Calculated properties

Formula, Space group, Functional, Result
KLi2AcSb2, P-3m1, r2SCAN+rVV10, density of states effective mass for electrons 1.9 m_0; electron effective density of states (Nc) at 300 K 6.5e+19 per cm³; energy separation between the two lowest conduction bands 1.41 eV; m_h 0.49 m_0; DOS effective mass m*_DOS (holes) 0.97 m_0; effective density of states for holes at T = 300 K 2.4e+19 per cm³
CaPdO3, Cmcm, r2SCAN meta-GGA, density of states effective mass for electrons 3.7 m_0; electron effective density of states (Nc) at 300 K 1.8e+20 per cm³; energy separation between the two lowest conduction bands 0.00 eV; m_h 2.5 m_0; DOS effective mass m*_DOS (holes) 5.3 m_0; effective density of states for holes at T = 300 K 3.1e+20 per cm³
CsBiSiO4, P21/m, r2SCAN meta-GGA, density of states effective mass for electrons 1.6 m_0; electron effective density of states (Nc) at 300 K 5.3e+19 per cm³; energy separation between the two lowest conduction bands 0.00 eV; m_h 4.3 m_0; DOS effective mass m*_DOS (holes) 7.0 m_0; effective density of states for holes at T = 300 K 4.7e+20 per cm³
K3Ho3PaS8, R-3m, r2SCAN+rVV10, density of states effective mass for electrons 0.78 m_0; electron effective density of states (Nc) at 300 K 1.7e+19 per cm³; energy offset of the next same-spin conduction band 0.12 eV; DOS effective mass m*_DOS (holes) 17 m_0; effective density of states for holes at T = 300 K 1.7e+21 per cm³; E(VB) − E(VB−1) in the spin channel of the valence-band maximum 2.26 eV